{"compound": "WMoRh2", "space_group": "Pmm2", "system": "neutral Rh vacancy (site 2 of 2), 32-atom cell, from the pure elements", "method": "HSE", "remark": "doubtful: it includes the strain energy of another functional's geometry", "formation energy [eV]": 3.9}
{"compound": "Co2AlSi2", "space_group": "No. 164", "system": "As dopant on a Co site, substitution level 1/12", "method": "HSE", "remark": "doubtful: it includes the strain energy of another functional's geometry", "energy of substitution [eV]": 3.1}
{"compound": "CaMgP2Te3Se3", "space_group": "No. 1", "method": "HSE06+D3", "density [g/cm³]": 4.246, "mean nearest-neighbour distance [Å]": 2.395, "lattice parameter a [Å]": 6.740, "unit-cell parameter b [Å]": 6.855, "lattice constant c [Å]": 8.125, "avg. NN distance (Se) [Å]": 2.198}
{"compound": "Cd2Hg2Se3Te", "space_group": "P3m1", "system": "neutral Hg-on-Cd antisite (next to 1 Se and 3 Te), 32-atom cell", "method": "r²SCAN", "calculated HOMO-LUMO energy gap ΔE_HL [eV]": 0.000}
{"compound": "OsO2BrCl", "space_group": "No. 42", "method": "MACE-MPA-0 (machine-learned potential)", "remark": "doubtful: it includes the strain energy of another functional's geometry", "excess enthalpy over a mechanical mixture of I4/mmm OsO2Cl2 and I4/mmm OsO2Br2 [meV/atom]": -3.838}
{"compound": "Ba4SbTe2Br(100) surface", "space_group": "No. 139", "system": "t_film = 6.9 Å", "method": "HISS", "calculated direct gap E_g,dir [eV]": 1.711}
{"compound": "V2O5", "space_group": "No. 9", "system": "neutral O vacancy (site 3 of 5), supercell size: 28 atoms, chemical potential limit: V-rich", "method": "GGA-PBEsol", "formation energy [eV]": 0.2}
{"compound": "HfWO5", "space_group": "No. 9", "system": "Ta dopant on a W site, substitution level 1/4", "method": "GGA-PBEsol", "total magnetic moment per cell [μ_B]": 1, "maximum spin magnetic moment on a single atom [μ_B]": 0.255}